Simulation summary

With r²SCAN, we obtain for cubic TiPb2GeO6 (space group Fm-3m, #225) a magnetic moment of 0.00 μB per atom.